Computed values

α-GaN, interstitial oxygen, charge 0; DFT-r2SCAN (remark: such values missed their lab check, which had only other elements); initial-state Ga 2p binding-energy shift from the perfect crystal (one atom 1.8 Å from the defect's centre): 0.00 eV; initial-state Ga 2p binding-energy shift from the perfect crystal (one atom 1.9 Å from the defect's centre): -0.03 eV; initial-state Ga 2p binding-energy shift from the perfect crystal (mean over 2 atoms 2.7 Å from the defect's centre): -0.10 eV; initial-state Ga 2p binding-energy shift from the perfect crystal (mean over 2 atoms 2.9 Å from the defect's centre): -0.02 eV; initial-state Ga 2p binding-energy shift from the perfect crystal (one atom 3.5 Å from the defect's centre): 0.04 eV
S_W substitutional defect at the coincidence-site interface of tetragonal-phase WSi2(110) and Ta-terminated WC-structured TaN(0001), one solute atom per 0.71 nm², matched at 4:9 surface cells, rotated by 0.2°, TaN strained by 3.1% and 2.3%; DFT-PBEsol (remark: not checked against measurements; an idealized interface, with no sites tried inside the TaN; the solute relaxes over 1 Å off that site); segregation energy from a substitutional site in bulk WSi2 (negative if bound) (most stable site): -3.11 eV
C54-TiSi2, interstitial carbon, in the lowest form on its migration path; RPBE (remark: a rival form or path lies close; not checked against measurements); relaxation volume: 2.5 Å³
beta-Ga2O3 (C2/m), interstitial C, net spin 1 μB at charge -1 and 0 μB at charge -2; HISS (remark: such values missed their lab check); relaxation energy (charge -1, from the geometry of charge -2): 1.31 eV; Huang Rhys factor (charge -1, from the geometry of charge -2): 28; effective phonon energy (charge -1, along the -1/-2 configuration coordinate): 42 meV; relaxation energy (charge -2, from the geometry of charge -1): 1.43 eV; Huang Rhys factor (charge -2, from the geometry of charge -1): 27; effective phonon energy (charge -2, along the -1/-2 configuration coordinate): 48 meV
wurtzite AlN(0001) thin-film capacitor with its top and bottom Au(111) electrodes shorted together, 8 cation planes thick, fcc Au strained to fit the film, abrupt single-domain model, planes counted from the interface that the polarization points away from; r²SCAN+rVV10 (remark: not checked against measurements; the electrode is strained by up to 6.6%); mean cation Bader charge in cation plane 1: 2.42 e; mean cation Bader charge in cation plane 2: 2.41 e; mean cation Bader charge in cation plane 3: 2.41 e; mean cation Bader charge in cation plane 4: 2.41 e; mean cation Bader charge in cation plane 5: 2.41 e; mean cation Bader charge in cation plane 6: 2.41 e
thermal (plasma-free) ALD of W on W(110), WCl5 + O2 chemistry, doses: 10 Pa for 2 s then 100 Pa for 10 s, with 5 s purges; a mean-field microkinetic model on RPBE//rev-vdW-DF2 (worse than guessing on published processes) (remark: this model missed its lab check; saturation is unsure, as dense layers rebuild the surface; no growth of W, with solid WO3 favoured; that may be false, as this functional puts deposition too far uphill); net W growth per cycle (100 °C): 0.00 atoms/nm²; net W growth per cycle (200 °C): 0.00 atoms/nm²; net W growth per cycle (400 °C): 0.00 atoms/nm²
the reaction Al(CH2CHCH2)(N(CH3)2)2* → Al(N(CH3)2)2* + CH2CHCH2* on Al/Co-terminated CoAl(110); harmonic transition-state theory on r²SCAN+rVV10//rev-vdW-DF2 (remark: the same calculation in rev-vdW-DF2 missed its lab check on barriers; the slab's lower magnetic state isn't used); log10 of the backward rate constant in s⁻¹ (300 °C, per site at unit coverages): 8.7; log10 of the reaction probability per collision from the gas (300 °C): 0.0
AbA BaB AcA CaC stacking configuration of 4-layer WSe2, sites lettered from the bottom, anions in capitals; r²SCAN+rVV10 (remark: not checked against measurements); valence band maximum relative to the vacuum above (at Γ): -5.104 eV; share of the valence band maximum on layer 1 from the bottom: 6 %; share of the valence band maximum on layer 2 from the bottom: 33 %; share of the valence band maximum on layer 3 from the bottom: 47 %; share of the valence band maximum on layer 4 from the bottom: 14 %; conduction band minimum relative to the vacuum above (at 0.53 of the way from Γ to K): -3.842 eV
Al(CH3)3 on Al-terminated RuAl(100) with 14.9 preadsorbed Al atoms per nm², 1.07 nm² cell; optB88-vdW//rev-vdW-DF2 (remark: the same calculation in rev-vdW-DF2 missed its lab check on clean surfaces; an adsorbed state may be short-lived; the layer is metastable; it binds differently on the clean surface); change in adsorption energy from the clean surface (positive if weaker): 0.82 eV
a-InGaZnO4 cooled at a rate of 270 × 10¹² K/s, O atom (bonded to 3 In and 1 Ga; 3.16 Å from the defect) at an O vacancy (charge +2; the missing O was bonded to 1 In, 1 Ga and 1 Zn; nearest metals Zn at 1.7 Å, In at 2.1 Å, Ga at 2.9 Å, Zn at 3.2 Å and Zn at 3.5 Å); DFT-r2SCAN (remark: not checked against measurements; a learned potential made the glass; includes a lasting rearrangement of the glass; without the cell's charged background, about 0.2 eV higher per unit of positive charge; with the core hole its sign may differ); initial-state O 1s binding-energy shift (relative to its element's mean in the defect-free film): 0.25 eV; initial-state O 1s binding-energy shift (relative to the same atom without the defect): 0.55 eV
reactant complex of the gas-phase reaction Mo(cyclo[CH2CHCHCHCHCHCH])(CO)2 + Si(OH)(NH2)3 → MoH(cyclo[CH2CHCHCHCHCHCH])(OSi(NH2)3)(CO)2, singlet; second reactant: a molecular model of a silanol on nitride; surface modeled: silicon nitride; PW6B95-D3(BJ)//ωB97X-D3(BJ) (remark: not checked against measurements); enthalpy at 298 K relative to the separated reactants: -116.1 kJ/mol
a single Al adatom on monolayer h-BN, unreacted with the surface; HSE06+D3(BJ)//r²SCAN+rVV10 (remark: the same calculation in r2SCAN+rVV10 missed its lab check); binding energy against the free atom (positive if bound): 0.43 eV
SiH3Cl adsorbed on amorphous SiO2 with 4.1 OH per nm², coverage 0.69 per nm², intact; r²SCAN+rVV10 (remark: this method missed its lab check; one small patch, and a learned potential made the glass; the surface is metastable, as it has a lower form); adsorption energy (negative if bound): -0.55 eV
gaseous SiH3(StBu), name: (tert-butanethiolato)silane; binary-encounter-Bethe (BEB) theory on Hartree-Fock orbitals with an ωB97M-V threshold (remark: not checked against measurements); electron-impact ionization rate coefficient (Maxwellian electrons, kT = 2 eV): 4.8e-16 m³/s; electron-impact ionization rate coefficient (Maxwellian electrons, kT = 3 eV): 3.7e-15 m³/s; electron-impact ionization rate coefficient (Maxwellian electrons, kT = 5 eV): 2.4e-14 m³/s; electron-impact ionization rate coefficient (Maxwellian electrons, kT = 10 eV): 1.3e-13 m³/s
perovskite CaTiO3 supercell of 8 formula units with 2 O replaced by N and another 1 O removed, lowest arrangement found, stress-free, space group P1, pseudocubic axes a ≤ b ≤ c, single domain at 0 K and fixed strain; r²SCAN+rVV10 with PBEsol's Born charges and ε∞ (remark: this method missed its lab check; the cell is polar, so this may be a frozen ferroelectric's response; r2SCAN+rVV10 overestimates undoped CaTiO3's permittivity); lowest principal static permittivity: 95.1; middle principal static permittivity: 113; highest principal static permittivity: 208
scandium interstitial in amorphous Al2O3, charge 0, mean over cells' lowest sites; DFT-r2SCAN (remark: a learned potential made the glass; charge or spin leaves the guest in some cells); Bader charge of Sc: 2.00 e; net spin moment: 1 μB